r2SCAN+rVV10 gives Mn substituting for Ta in TaAl2 (Pnma) (1 in 8) an electronic DOS in a window of about ±0.4 eV centered on the Fermi energy of 0.350 states/eV per atom, a spin polarisation near the Fermi level of -4.23 %, a total spin magnetic moment of the cell of 3.339 μ_B and a highest spin moment of any atom of 3.357 μ_B.
DFT (PBEsol) predicts that Zr4GaB (P4/mcc, #124) has an electronic DOS in a window of about ±0.4 eV centered on the Fermi energy of 1.064 states/eV per atom.
r2SCAN meta-GGA predicts that a neutral vacant Ta site (Va_Ta) in Ta2Fe3Sn (P6_3/mmc, #194) (36-site supercell) has an electronic DOS in a window of about ±0.4 eV centered on the Fermi energy of 0.760 states/eV per atom, a spin polarisation near the Fermi level of 26.73 %, a total spin magnetic moment of the cell of 37.38 μ_B and a highest spin moment of any atom of 2.418 μ_B.
r2SCAN+SOC predicts that Sn2Ge3C (Cm, #8) has an electronic DOS in a window of about ±0.4 eV centered on the Fermi energy of 0.057 states/eV per atom.
HSE06 hybrid DFT gives CoIn5 (I4/mcm, #140) an electronic DOS in a window of about ±0.4 eV centered on the Fermi energy of 0.329 states/eV per atom.
rev-vdW-DF2 gives TiPtTe4 (P-3m1, #164) an electronic DOS in a window of about ±0.4 eV centered on the Fermi energy of 0.541 states/eV per atom.
r2SCAN meta-GGA gives Ir incorporated on the Ru sublattice (Ir_Ru) (site 1 of 2) in Ba4LaRu3O12 (R-3m, #166) (sublattice concentration 1/6) (remark: not the ground state) an electronic DOS in a window of about ±0.4 eV centered on the Fermi energy of 0.212 states/eV per atom, a spin polarisation near the Fermi level of -77.57 %, a total spin magnetic moment of the cell of 9 μ_B and a highest spin moment of any atom of 1.177 μ_B.
r2SCAN meta-GGA predicts that Si incorporated on the C sublattice (Si_C) in Ti2C (I4_1/amd, #141) (sublattice concentration 1/8) has an electronic DOS in a window of about ±0.4 eV centered on the Fermi energy of 0.564 states/eV per atom.